DFT results

The complex formed by an iron-for-gallium substitution and a missing gallium atom in hexagonal gallium nitride (charge -2, spin 3, about C1 symmetry, nucleus: Ga with 4 N at 1.86 to 1.98 Å, 3.13 Å from the atom with the most spin, mean of 2 alike) was studied in r2SCAN on HSE06 geometries, where its ⁶⁹Ga quadrupolar coupling constant C_Q equals -23.2 MHz and its net spin within the atom's Voronoi cell equals 0.024 electrons.